ZrSi2 in Cmcm, Ru migration by the vacancy mechanism, on Zr's site, paired with a vacancy of Zr, axes c < a < b by r2SCAN -> net Bader charge of the Ru atom in the transition state -1.09 e, local magnetic moment on Ru in the transition state 0 μ_B, saddle-point relaxation volume 0.4 Å^3, minimum Ru-Si distance at the transition state 2.26 Å
W2N in I4_1/amd, interstitial Ru (Ru(i)) diffusion by r2SCAN -> Bader charge on Ru in the most stable configuration -0.82 e, magnetic moment of the ruthenium atom in the minimum-energy configuration 0 μ_B, defect relaxation volume in the ground state 21.9 Å^3, shortest Ru-W distance in the lowest-energy state 2.30 Å, shortest Ru-N distance in the lowest-energy state 2.58 Å